Calculated properties

UMn2Si2 in I4/mmm, (101) slab, top layer Mn, then Si and, on the other side, top layer U, then Mn by r²SCAN → mean surface energy γ 2.04 J/m^2, isotropic part of the mean tensile surface stress -0.1 N/m
Gd11Y5O24 in C2, (110) slab, top layer GdO3, then 2 Gd and YO3 and, on the other side, top layer GdO2, then Y2O2, GdO2, GdO3, 2 Gd and GdO3 by r²SCAN → mean surface energy γ 1.26 J/m^2, occupied surface-state level above the bulk VBM 0.30 eV, depth of empty surface states below the conduction band minimum 0.57 eV, isotropic part of the mean tensile surface stress 0.3 N/m
Ca5Te3O14 in Cmce, (110) slab, top layer O, then Ca and, on the other side, top layer O, then O and 2 O by r²SCAN → mean surface energy γ 1.34 J/m^2, occupied surface-state level above the bulk VBM 0.89 eV, isotropic part of the mean tensile surface stress -0.3 N/m
MnIr2 in Cm, (100) slab, top layer Ir, then Mn and, on the other side, top layer Mn, then Ir by r²SCAN → mean surface energy γ 2.42 J/m^2, isotropic part of the mean tensile surface stress 2.0 N/m
Ba2InRuO6 in Fm-3m, (100) surface, ending in O over 2 Ba and, on the other side, ending in InRuO4 over O by r²SCAN → mean surface energy γ 1.16 J/m^2, occupied surface-state level above the bulk VBM 0.44 eV, depth of empty surface states below the conduction band minimum 0.28 eV, isotropic part of the mean tensile surface stress 1.9 N/m
Ba3MgIr2O9 in P63/mmc, (0001) slab, top layer Mg, then BaO3 and, on the other side, top layer BaO3, then Ir by r²SCAN → mean surface energy γ 1.12 J/m^2, isotropic part of the mean tensile surface stress -0.9 N/m
BiFeOTe2 in P1, (001) slab, top layer Te, then Fe and, on the other side, top layer Te, then Bi by r²SCAN → mean surface energy γ 0.095 J/m^2, isotropic part of the mean tensile surface stress 0.5 N/m
YNi4As2 in P42/mnm, (110) slab, top layer 2 Ni, then Ni2As and, on the other side, top layer Y2As2, then 2 Ni by r²SCAN → mean surface energy γ 1.52 J/m^2, isotropic part of the mean tensile surface stress 2.0 N/m
Sr2Pt3ZnGe4 in P-4m2, (001) slab, top layer a half layer of Sr, then Pt and, on the other side, top layer a half layer of Sr, then Ge by r²SCAN → mean surface energy γ 1.12 J/m^2, isotropic part of the mean tensile surface stress -0.5 N/m
SrSi7P10 in P1, (001) slab, top layer a half layer of P, then P and Sr and, on the other side, top layer a half layer of P, then Si by r²SCAN → mean surface energy γ 0.74 J/m^2, isotropic part of the mean tensile surface stress 0.8 N/m
MgZn7Se8 in F-43m, (110) slab, top layer MgZn3Se4, then Zn4Se4 and, on the other side, top layer Zn4Se4, then MgZn3Se4 by r²SCAN → mean surface energy γ 0.43 J/m^2, isotropic part of the mean tensile surface stress 0.3 N/m
Mg3TaRh4 in Pmmm, (011) slab, top layer a half layer of MgRh, then MgRh and TaRh by r²SCAN → mean surface energy γ 1.95 J/m^2, isotropic part of the mean tensile surface stress 1.1 N/m